Simulation summary

Calculations on ordered Zr0.25Ti0.75O2 (Cm, #8) (+1.5% biaxial strain in the (010) plane) with rigid-ion Morse (force field) yield a strain energy E_s of 5.797 meV atom⁻¹ and a mean in-plane stress σ_∥ (positive = tensile) of 4.852 GPa.